Simulation summary

triclinic Cs₂Ge₂Hg₃S₈ (P1̄) by HSE06 -> electronic permittivity 4.72, refractive index 2.17, birefringence 0.183, reflectance below the gap 0.137, electronic polarisability 55.1 Å³ per formula unit
triclinic Gd₃O₁₂Y₅ (P1) by HSE06 -> electronic permittivity 3.62, refractive index 1.90, birefringence 0.001, reflectance below the gap 0.097, electronic polarisability 33.9 Å³ per formula unit
monoclinic BaGe₂O₇Zr (C2) by r2SCAN -> electronic permittivity 3.54, ionic permittivity 10.1, refractive index 1.88, birefringence 0.055, reflectance below the gap 0.093, electronic polarisability 17.5 Å³ per formula unit
Zr2(PO4)2(SO4) (Cc) by HSE06 -> electronic permittivity 2.66, refractive index 1.63, birefringence 0.025, reflectance below the gap 0.057, electronic polarisability 22.3 Å³ per formula unit
monoclinic Mn₂O₆Pd (C2/m) by HSE06 -> electronic permittivity 7.03, refractive index 2.65, birefringence 1.245, reflectance below the gap 0.205, electronic polarisability 15.5 Å³ per formula unit
Mg3Al2N4 (C2/c) by HSE06 -> electronic permittivity 4.40, refractive index 2.10, birefringence 0.056, reflectance below the gap 0.125, electronic polarisability 12.3 Å³ per formula unit
orthorhombic CsSe₃TbZn (Cmcm) by r²SCAN and r²SCAN+rVV10 -> electronic permittivity 5.09, ionic permittivity 5.47, refractive index 2.26, birefringence 0.314, reflectance below the gap 0.149, electronic polarisability 24.5 Å³ per formula unit
monoclinic O₆Sr₂WY (P2₁/c) by HSE06 -> electronic permittivity 4.43, refractive index 2.11, birefringence 0.064, reflectance below the gap 0.127, electronic polarisability 17.8 Å³ per formula unit
trigonal BaO₆PtRh (P312) by HSE06 -> electronic permittivity 15.1, refractive index 3.89, birefringence 2.161, reflectance below the gap 0.349, electronic polarisability 26.9 Å³ per formula unit
Lu2MoO6 (I-42m) by r2SCAN -> electronic permittivity 4.00, ionic permittivity 7.67, refractive index 2.00, birefringence 0.024, reflectance below the gap 0.111, electronic polarisability 14.5 Å³ per formula unit
triclinic C₁₀H₈MnN₆O₄S₂ (P1̄) by r²SCAN+rVV10 and HSE06 -> electronic permittivity 3.53, ionic permittivity 1.63, refractive index 1.88, birefringence 0.407, reflectance below the gap 0.093, electronic polarisability 37.9 Å³ per formula unit
orthorhombic BFeMg₂O₅ (Pbam) by r²SCAN+U and HSE06 -> electronic permittivity 3.47, ionic permittivity 7.54, refractive index 1.86, birefringence 0.096, reflectance below the gap 0.091, electronic polarisability 9.26 Å³ per formula unit; vs measured: refractive index 1.985 (ludwigite, at 589 nm, greatest principal value)
hexagonal CFKO₃Zn (P6̄c2) by r2SCAN -> electronic permittivity 2.47, ionic permittivity 4.05, refractive index 1.57, birefringence 0.126, reflectance below the gap 0.049, electronic polarisability 7.12 Å³ per formula unit
orthorhombic BeHg₂Te₃ (Cmc2₁) by r²SCAN and r²SCAN+rVV10 -> electronic permittivity 10.2, ionic permittivity 5.63, refractive index 3.20, birefringence 0.088, reflectance below the gap 0.274, electronic polarisability 32.3 Å³ per formula unit
triclinic Br₆Li₂PdTl (P1̄) by r²SCAN+rVV10 and PBEsol+U -> electronic permittivity 8.30, ionic permittivity 5.14, refractive index 2.88, birefringence 0.797, reflectance below the gap 0.235, electronic polarisability 48.0 Å³ per formula unit
orthorhombic AlF₅Mn (Cmcm) by r²SCAN+U and HSE06 -> electronic permittivity 2.03, ionic permittivity 5.26, refractive index 1.43, birefringence 0.017, reflectance below the gap 0.031, electronic polarisability 5.17 Å³ per formula unit
orthorhombic ClO₃SbTe (Pnma) by HSE06 -> electronic permittivity 4.26, refractive index 2.06, birefringence 0.182, reflectance below the gap 0.121, electronic polarisability 13.5 Å³ per formula unit
Ba2Gd2Si4O13 (C2/c) by HSE06 -> electronic permittivity 3.05, refractive index 1.75, birefringence 0.030, reflectance below the gap 0.074, electronic polarisability 27.9 Å³ per formula unit
monoclinic Na₅O₅Ta (C2/c) by r2SCAN -> electronic permittivity 2.76, ionic permittivity 4.25, refractive index 1.66, birefringence 0.084, reflectance below the gap 0.062, electronic polarisability 13.5 Å³ per formula unit
cubic Ca₆Ge₂O (Fm3̄m) by r2SCAN (remark: has imaginary modes) -> electronic permittivity 15.2, refractive index 3.90, birefringence 0.000, reflectance below the gap 0.350, electronic polarisability 43.1 Å³ per formula unit, highest polar longitudinal frequency 382 cm-1
orthorhombic F₅TeTl (Pnma) by HSE06 -> electronic permittivity 2.71, refractive index 1.65, birefringence 0.065, reflectance below the gap 0.060, electronic polarisability 10.1 Å³ per formula unit
rhombohedral AgFe₃H₆O₁₄S₂ (R3̄m) by r²SCAN+U and HSE06 -> electronic permittivity 3.29, ionic permittivity 7.16, refractive index 1.81, birefringence 0.074, reflectance below the gap 0.084, electronic polarisability 26.7 Å³ per formula unit; vs measured: refractive index 1.8895 (argentojarosite, at 589 nm)
Nd5O4(TeO3)2Cl3 (C2/m) by HSE06 -> electronic permittivity 3.63, refractive index 1.90, birefringence 0.106, reflectance below the gap 0.097, electronic polarisability 41.1 Å³ per formula unit
CaAu2GeSe2S2 (C2) by HSE06 -> electronic permittivity 6.22, refractive index 2.49, birefringence 0.286, reflectance below the gap 0.183, electronic polarisability 29.7 Å³ per formula unit
Ag3NbTe2Se2 (Cmm2) by r²SCAN and r²SCAN+rVV10 -> electronic permittivity 6.40, ionic permittivity 0.44, refractive index 2.53, birefringence 0.076, reflectance below the gap 0.188, electronic polarisability 37.0 Å³ per formula unit
Cr2MoO6 (P42/mnm) by HSE06 -> electronic permittivity 6.50, refractive index 2.55, birefringence 0.156, reflectance below the gap 0.191, electronic polarisability 14.4 Å³ per formula unit
tetragonal Ga₂S₄Zn (P4̄2m) by HSE06 -> electronic permittivity 5.31, refractive index 2.30, birefringence 0.027, reflectance below the gap 0.156, electronic polarisability 20.4 Å³ per formula unit
monoclinic CsNdO₁₂P₄ (P2₁) by HSE06 -> electronic permittivity 2.38, refractive index 1.54, birefringence 0.006, reflectance below the gap 0.046, electronic polarisability 21.7 Å³ per formula unit
cubic BaO₆SrWZn (F4̄3m) by r2SCAN (remark: has imaginary modes) -> electronic permittivity 4.47, refractive index 2.11, birefringence 0.000, reflectance below the gap 0.128, electronic polarisability 16.6 Å³ per formula unit, highest polar longitudinal frequency 734 cm-1
orthorhombic Ba₃Cu₂O₅ (Immm) by HSE06 -> electronic permittivity 4.72, refractive index 2.17, birefringence 0.414, reflectance below the gap 0.137, electronic polarisability 21.5 Å³ per formula unit
Sr2ZnHfS5 (Cmc21) by r2SCAN -> electronic permittivity 5.73, ionic permittivity 15.9, refractive index 2.39, birefringence 0.213, reflectance below the gap 0.169, electronic polarisability 30.0 Å³ per formula unit
monoclinic CuLaSe₂ (P2₁/c) by HSE06 -> electronic permittivity 8.28, refractive index 2.88, birefringence 0.117, reflectance below the gap 0.235, electronic polarisability 15.8 Å³ per formula unit